{"formula": "a polycrystalline C11b WSi2 interconnect line with no liner", "case": "trench twice as deep as wide, 295 K, diffuse walls, grains as long as the conductor is wide", "xc": "r2SCAN + a Boltzmann-Landauer line model", "remark": "not checked against measurements; some of the line model's inputs missed their lab checks; the comparison may favor copper; the grain boundaries' resistance may depend on the cell; the grain boundaries' resistance may not be converged; another form of a grain boundary would change it", "line resistance relative to a Cu line with a 1 nm liner, 10 nm wide trench": 18.4, "line resistance relative to a Cu line with a 1 nm liner, 20 nm wide trench": 20.3, "line resistance relative to a Cu line with a 1 nm liner, 50 nm wide trench": 17.5}